Computed values

PBE run on Ti2HfN3 (Immm), -1.2% uniaxial strain along [100] finished: density of states within about 0.2 eV of the Fermi level = 0.415 states/eV per atom, energy relative to the unstrained cell = 2.002 meV/atom, uniaxial stress, positive in tension = -4.966 GPa
PBE run on HgAgNaO2 (I4mm), at 5 GPa finished: density of states within about 0.2 eV of the Fermi level = 0.118 states/eV per atom